Simulation summary

Q: What does LDA (VWN) give for AlGa3H12 (space group R-3m) (remark: doubtful: it includes the strain energy of another functional's geometry)?
A: The AlH<sub>3</sub>–GaH<sub>3</sub> mixing energy (Fd-3m endmembers as reference) is 10.07 meV per atom.